{"formula": "CuS2O7 (0 1 0) surface", "sg": "C2/c, no. 15", "xc": "r2SCAN+U+rVV10", "surface energy [J/m2]": 0.30}
{"formula": "Nb4S (0 0 1) surface", "sg": "P4/nmm, no. 129", "xc": "r2SCAN+D4", "surface energy [J/m2]": 0.27}
{"formula": "TaZn2Ga (0 0 1) surface", "sg": "I4/mmm, no. 139", "xc": "DFT (r2SCAN)", "surface energy [J/m2]": 1.57}
{"formula": "Ni(NO3)2 (0 1 1) surface", "sg": "P2_1/c, no. 14", "xc": "r2SCAN+U+rVV10", "surface energy [J/m2]": 0.50}
{"formula": "TaAg6Al2", "sg": "I4/mmm", "case": "(109) surface", "xc": "DFT (r2SCAN)", "surface energy [J/m2]": 1.13}
{"formula": "PbHf7Zr8O32", "sg": "I-42m", "case": "(001) surface", "xc": "DFT (r2SCAN)", "surface energy [J/m2]": 1.36}
{"formula": "GaAl3Sb3As (1 0 0) surface", "sg": "Pmn2_1, no. 31", "xc": "r2SCAN+rVV10", "surface energy [J/m2]": 0.70}
{"formula": "CdBe4Te5 (1 0 0) surface", "sg": "I-4m2, no. 119", "xc": "r2SCAN+rVV10", "surface energy [J/m2]": 0.49}